Calculated properties

formula; symmetry; case; theory; remark; result
geikielite (TiMgO₃); No. 148; In_Mg defect, 1 in 8; HSE; doubtful: it includes the strain energy of another functional's geometry; substitution energy 4.8 eV
tetragonal Ni₂HoGe₂; No. 139; -; PBEsol+SOC; not the ground state; "electronic density of states near the Fermi level (within about 0.2 eV) 1.311 states/eV per atom; maximum atom-resolved spin moment 3.467 μ_B; maximum absolute local orbital moment 3.786 μ_B"
rhombohedral AlInTe₃; No. 160; Co_Al defect, 1 in 7; r2SCAN+rVV10; doubtful: the result may have an error that comes from the set-up or the analysis; electronic density of states near the Fermi level (within about 0.4 eV) 0.072 states/eV per atom
trigonal Al₆IrSi₂; No. 157; Ir_Al× defect (4-fold site), 27-atom cell; rev-vdW-DF2; -; electronic density of states near the Fermi level (within about 0.4 eV) 0.306 states/eV per atom
monoclinic AlBa₂Te₄; No. 11; V_Te× defect (site 2 of 3), 28-atom cell; DFT-LDA; doubtful: the cells may differ in a second way, such as a distortion that only some of them made, so their differences needn't come from the stated change; electronic density of states near the Fermi level (within about 0.4 eV) 0.056 states/eV per atom
orthorhombic Hg₂CdTe₃; No. 36; -; r²SCAN; -; enthalpy of formation -0.3 eV atom⁻¹
trigonal ordered GaTe₀.₂₅S₀.₇₅; No. 156; As_Te defect, 1 in 4; SG4; doubtful: it includes the strain energy of another functional's geometry; substitution energy 0.1 eV
monoclinic Ta₂Hf₆Si₂GeC; No. 5; -; r²SCAN; -; "average nearest-neighbor distance around Ge (CN = 10) 2.660 angstrom; average nearest-neighbor distance around C (CN = 10) 2.641 angstrom"
tetragonal Nb₂Ti₃C₂N₃; No. 139; -; PET-OMAD-S (machine-learned potential); without LO-TO splitting; ω_max(Γ) 678 1/cm
ordered Hf₀.₄Zr₀.₆S₁.₄Se₀.₆; -; freestanding sheet; vdW-DF-C09; -; ionization energy 6.1 eV
monoclinic LaAs₂ (001); No. 14; 5.1 Å film; HSE; -; calculated minimum direct band gap 0.521 eV
monoclinic HgTl₂Br₄; No. 12; -; GGA-PBEsol; -; bulk elastic modulus 14 GPa
K2MgC2O6; R-3m; neutral C vacancy, 44-atom cell; DFT-LDA; -; "total spin moment ms of the cell 4.001 μ_B; maximum atom-resolved spin moment 1.020 μ_B"
trigonal Zn₂CdSe₂Te (112̄0); No. 156; 6.3 Å film; r2SCAN+rVV10; -; ionization energy 5.8 eV
monoclinic ordered Ga₀.₂Al₀.₈P₀.₂Sb₀.₈; No. 8; -; DD-r2SCANH; -; "calculated max. energy gap near EF 1.169 eV; calculated energy gap between occupied and unoccupied states 1.169 eV"
monoclinic VTiSi₄; No. 12; v_Si× defect (next to 4 Si, 1 Ti and 3 V), 36-atom cell; HSE; -; electronic density of states near the Fermi level (within about 0.4 eV) 0.243 states/eV per atom